Relaxed structures from a DFT study of CCHCHCC adsorbed on Al/Cu-terminated η2-CuAl(001) (axes b < c < a)

They can include metastable forms and reference structures, such as a clean host or a free molecule. Learned potentials proposed many of the starting structures, and made any amorphous part.

A slab (Al60C5Cu55H2), relaxed in rev-vdW-DF2 with the first 80 atoms held:
122
Lattice="11.861 0 0 -5.7262 10.3872 0 0 0 30" pbc="T T F"
Al 3.222 1.439 6
Cu 5.719 1.651 6.026
Al -0.295 3.516 6
Cu 2.202 3.728 6.026
Al 8.048 5.594 6
Cu -1.315 5.806 6.026
Al 4.531 7.671 6
Cu 7.028 7.883 6.026
Al 1.013 9.749 6
Cu 3.511 9.961 6.026
Al 8.217 1.863 6.053
Al 4.699 3.94 6.053
Al 1.182 6.018 6.053
Al -2.335 8.095 6.053
Al 6.008 10.173 6.053
Cu 1.074 1.818 7.314
Cu 9.417 3.895 7.314
Cu 5.9 5.973 7.314
Cu 2.382 8.05 7.314
Cu -1.135 10.128 7.314
Cu 10.333 1.429 7.399
Cu 6.815 3.507 7.399
Cu 3.298 5.584 7.399
Cu -0.219 7.662 7.399
Cu -3.737 9.739 7.399
Al 5.745 1.694 8.638
Al 2.228 3.772 8.638
Al -1.29 5.849 8.638
Al 7.054 7.926 8.638
Al 3.536 10.004 8.638
Al 2.954 0.985 8.86
Al -0.563 3.063 8.86
Al 7.78 5.14 8.86
Al 4.263 7.217 8.86
Al 0.745 9.295 8.86
Al 0.163 0.276 9.083
Al 8.507 2.353 9.083
Al 4.989 4.431 9.083
Al 1.472 6.508 9.083
Al -2.046 8.586 9.083
Cu 7.436 0.541 10.321
Cu 3.919 2.618 10.321
Cu 0.401 4.696 10.321
Cu -3.116 6.773 10.321
Cu 5.227 8.851 10.321
Cu 4.834 0.152 10.406
Cu 1.317 2.229 10.406
Cu -2.201 4.307 10.406
Cu 6.143 6.384 10.406
Cu 2.625 8.462 10.406
Al 9.552 0.107 11.668
Cu 0.189 0.319 11.694
Al 2.686 0.531 11.72
Al 6.035 2.185 11.668
Cu 8.532 2.397 11.694
Al -0.832 2.608 11.72
Al 2.517 4.262 11.668
Cu 5.015 4.474 11.694
Al 7.512 4.686 11.72
Al -1 6.34 11.668
Cu 1.497 6.551 11.694
Al 3.995 6.763 11.72
Al -4.518 8.417 11.668
Cu -2.02 8.629 11.694
Al 0.477 8.841 11.72
Cu 7.404 0.486 12.982
Cu 3.886 2.564 12.982
Cu 0.369 4.641 12.982
Cu -3.148 6.718 12.982
Cu 5.195 8.796 12.982
Cu 4.802 0.097 13.067
Cu 1.284 2.175 13.067
Cu -2.233 4.252 13.067
Cu 6.111 6.33 13.067
Cu 2.593 8.407 13.067
Al 0.214 0.362 14.305
Al 8.557 2.44 14.305
Al 5.04 4.517 14.305
Al 1.523 6.595 14.305
Al -1.995 8.672 14.305
Al 5.768 1.78 14.523
Al -1.268 5.937 14.517
Al 7.123 7.999 14.52
Al 3.559 10.051 14.547
Al 2.264 3.769 14.569
Al 3.004 1.003 14.748
Al -0.582 3.103 14.716
Al 7.8 5.186 14.748
Al 4.314 7.287 14.766
Al 0.771 9.337 14.804
Cu 3.226 5.457 15.931
Cu 0.63 5.048 16.018
Cu 7.668 0.963 16.124
Cu 10.261 1.293 16.086
Cu 6.719 3.372 16.078
Cu -0.257 7.466 16.113
Cu 5.494 9.282 16.134
Cu -3.807 9.605 16.102
Cu 4.159 3.069 16.213
Cu -2.861 7.214 16.193
Al 0.632 1.047 17.136
Al 8.916 3.072 17.119
Al 5.351 5.166 17.133
Al -1.574 9.275 17.135
Cu -0.474 3.22 17.215
Cu 7.839 5.305 17.247
Cu 3.075 1.16 17.27
Al 5.55 1.277 17.327
Al -1.502 5.462 17.299
Cu 4.26 7.404 17.286
Al 6.777 7.551 17.318
Cu 0.923 9.327 17.35
Al 3.416 9.808 17.335
Al 1.788 6.69 17.526
Al 2.048 3.531 17.572
C 2.58 8.343 18.347
C 2.107 4.919 18.984
C 2.141 5.908 19.753
C 2.524 8.271 19.794
H 2.655 9.179 20.397
C 2.29 7.097 20.482
H 2.233 7.073 21.572

A slab (Al60C5Cu55H2), relaxed in rev-vdW-DF2 with the first 80 atoms held:
122
Lattice="11.861 0 0 -5.7262 10.3872 0 0 0 30" pbc="T T F"
Al 3.222 1.439 6
Cu 5.719 1.651 6.026
Al -0.295 3.516 6
Cu 2.202 3.728 6.026
Al 8.048 5.594 6
Cu -1.315 5.806 6.026
Al 4.531 7.671 6
Cu 7.028 7.883 6.026
Al 1.013 9.749 6
Cu 3.511 9.961 6.026
Al 8.217 1.863 6.053
Al 4.699 3.94 6.053
Al 1.182 6.018 6.053
Al -2.335 8.095 6.053
Al 6.008 10.173 6.053
Cu 1.074 1.818 7.314
Cu 9.417 3.895 7.314
Cu 5.9 5.973 7.314
Cu 2.382 8.05 7.314
Cu -1.135 10.128 7.314
Cu 10.333 1.429 7.399
Cu 6.815 3.507 7.399
Cu 3.298 5.584 7.399
Cu -0.219 7.662 7.399
Cu -3.737 9.739 7.399
Al 5.745 1.694 8.638
Al 2.228 3.772 8.638
Al -1.29 5.849 8.638
Al 7.054 7.926 8.638
Al 3.536 10.004 8.638
Al 2.954 0.985 8.86
Al -0.563 3.063 8.86
Al 7.78 5.14 8.86
Al 4.263 7.217 8.86
Al 0.745 9.295 8.86
Al 0.163 0.276 9.083
Al 8.507 2.353 9.083
Al 4.989 4.431 9.083
Al 1.472 6.508 9.083
Al -2.046 8.586 9.083
Cu 7.436 0.541 10.321
Cu 3.919 2.618 10.321
Cu 0.401 4.696 10.321
Cu -3.116 6.773 10.321
Cu 5.227 8.851 10.321
Cu 4.834 0.152 10.406
Cu 1.317 2.229 10.406
Cu -2.201 4.307 10.406
Cu 6.143 6.384 10.406
Cu 2.625 8.462 10.406
Al 9.552 0.107 11.668
Cu 0.189 0.319 11.694
Al 2.686 0.531 11.72
Al 6.035 2.185 11.668
Cu 8.532 2.397 11.694
Al -0.832 2.608 11.72
Al 2.517 4.262 11.668
Cu 5.015 4.474 11.694
Al 7.512 4.686 11.72
Al -1 6.34 11.668
Cu 1.497 6.551 11.694
Al 3.995 6.763 11.72
Al -4.518 8.417 11.668
Cu -2.02 8.629 11.694
Al 0.477 8.841 11.72
Cu 7.404 0.486 12.982
Cu 3.886 2.564 12.982
Cu 0.369 4.641 12.982
Cu -3.148 6.718 12.982
Cu 5.195 8.796 12.982
Cu 4.802 0.097 13.067
Cu 1.284 2.175 13.067
Cu -2.233 4.252 13.067
Cu 6.111 6.33 13.067
Cu 2.593 8.407 13.067
Al 0.214 0.362 14.305
Al 8.557 2.44 14.305
Al 5.04 4.517 14.305
Al 1.523 6.595 14.305
Al -1.995 8.672 14.305
Al 5.783 1.754 14.522
Al 2.25 3.831 14.53
Al -1.236 5.921 14.518
Al 3.55 10.114 14.497
Al 7.089 7.921 14.578
Al 2.989 1.043 14.73
Al 4.264 7.251 14.746
Al 0.771 9.334 14.75
Al -0.547 3.101 14.757
Al 7.841 5.197 14.813
Cu 6.728 3.364 16.041
Cu 3.206 5.428 16.046
Cu 5.433 9.233 15.956
Cu -3.827 9.639 15.982
Cu 10.275 1.257 16.11
Cu -0.293 7.505 16.083
Cu 7.694 0.966 16.18
Cu 4.143 3.02 16.177
Cu 0.639 5.099 16.201
Cu -2.889 7.236 16.204
Al 8.878 3.072 17.148
Al 1.927 7.185 17.15
Al -1.64 9.274 17.13
Cu 3.024 1.099 17.23
Al 5.291 4.938 17.25
Al 5.51 1.287 17.296
Cu -0.518 3.159 17.279
Al 1.923 3.272 17.277
Al -1.571 5.455 17.31
Cu 4.423 7.321 17.265
Cu 0.86 9.421 17.251
Al 3.36 9.586 17.287
Cu 7.776 5.381 17.355
Al 0.487 0.759 17.52
Al 6.909 8.034 17.557
C 6.098 6.377 18.329
C -5.31 9.796 18.983
C 6.095 6.45 19.777
C 6.495 8.812 19.759
H 5.926 5.544 20.375
C 6.312 7.621 20.477
H 6.322 7.643 21.568

A slab (Al60C5Cu55H2), relaxed in rev-vdW-DF2 with the first 80 atoms held:
122
Lattice="11.861 0 0 -5.7262 10.3872 0 0 0 30" pbc="T T F"
Al 3.222 1.439 6
Cu 5.719 1.651 6.026
Al -0.295 3.516 6
Cu 2.202 3.728 6.026
Al 8.048 5.594 6
Cu -1.315 5.806 6.026
Al 4.531 7.671 6
Cu 7.028 7.883 6.026
Al 1.013 9.749 6
Cu 3.511 9.961 6.026
Al 8.217 1.863 6.053
Al 4.699 3.94 6.053
Al 1.182 6.018 6.053
Al -2.335 8.095 6.053
Al 6.008 10.173 6.053
Cu 1.074 1.818 7.314
Cu 9.417 3.895 7.314
Cu 5.9 5.973 7.314
Cu 2.382 8.05 7.314
Cu -1.135 10.128 7.314
Cu 10.333 1.429 7.399
Cu 6.815 3.507 7.399
Cu 3.298 5.584 7.399
Cu -0.219 7.662 7.399
Cu -3.737 9.739 7.399
Al 5.745 1.694 8.638
Al 2.228 3.772 8.638
Al -1.29 5.849 8.638
Al 7.054 7.926 8.638
Al 3.536 10.004 8.638
Al 2.954 0.985 8.86
Al -0.563 3.063 8.86
Al 7.78 5.14 8.86
Al 4.263 7.217 8.86
Al 0.745 9.295 8.86
Al 0.163 0.276 9.083
Al 8.507 2.353 9.083
Al 4.989 4.431 9.083
Al 1.472 6.508 9.083
Al -2.046 8.586 9.083
Cu 7.436 0.541 10.321
Cu 3.919 2.618 10.321
Cu 0.401 4.696 10.321
Cu -3.116 6.773 10.321
Cu 5.227 8.851 10.321
Cu 4.834 0.152 10.406
Cu 1.317 2.229 10.406
Cu -2.201 4.307 10.406
Cu 6.143 6.384 10.406
Cu 2.625 8.462 10.406
Al 9.552 0.107 11.668
Cu 0.189 0.319 11.694
Al 2.686 0.531 11.72
Al 6.035 2.185 11.668
Cu 8.532 2.397 11.694
Al -0.832 2.608 11.72
Al 2.517 4.262 11.668
Cu 5.015 4.474 11.694
Al 7.512 4.686 11.72
Al -1 6.34 11.668
Cu 1.497 6.551 11.694
Al 3.995 6.763 11.72
Al -4.518 8.417 11.668
Cu -2.02 8.629 11.694
Al 0.477 8.841 11.72
Cu 7.404 0.486 12.982
Cu 3.886 2.564 12.982
Cu 0.369 4.641 12.982
Cu -3.148 6.718 12.982
Cu 5.195 8.796 12.982
Cu 4.802 0.097 13.067
Cu 1.284 2.175 13.067
Cu -2.233 4.252 13.067
Cu 6.111 6.33 13.067
Cu 2.593 8.407 13.067
Al 0.214 0.362 14.305
Al 8.557 2.44 14.305
Al 5.04 4.517 14.305
Al 1.523 6.595 14.305
Al -1.995 8.672 14.305
Al 5.775 1.781 14.528
Al 2.262 3.826 14.529
Al -1.259 5.921 14.528
Al 3.531 10.086 14.51
Al 7.137 7.922 14.553
Al 2.988 1.036 14.728
Al 4.246 7.223 14.695
Al -0.532 3.116 14.766
Al 7.837 5.175 14.776
Al 0.775 9.358 14.816
Cu 5.439 9.182 15.845
Cu 3.181 5.425 16.049
Cu -3.819 9.618 15.975
Cu 10.303 1.279 16.065
Cu 6.705 3.393 16.101
Cu -0.31 7.515 16.053
Cu 7.677 0.975 16.165
Cu 4.157 3.045 16.203
Cu 0.618 5.06 16.199
Cu -2.897 7.253 16.273
Al 8.896 3.059 17.135
Al 5.38 5.238 17.131
Cu 3.016 1.077 17.235
Cu 4.251 7.398 17.157
Al -1.62 9.266 17.153
Al 5.514 1.267 17.317
Cu -0.498 3.122 17.306
Al 1.933 3.251 17.28
Al -1.552 5.441 17.304
Cu 7.808 5.377 17.294
Al 1.741 7.003 17.284
Al 3.525 9.836 17.302
Cu 0.914 9.394 17.369
Al 0.478 0.628 17.526
Al 6.763 7.854 17.554
C 2.689 8.387 18.355
C 6.122 9.51 18.836
C 5.215 9.227 19.684
C 2.941 8.367 19.756
H 2.162 7.988 20.433
C 4.13 8.779 20.396
H 4.193 8.7 21.484
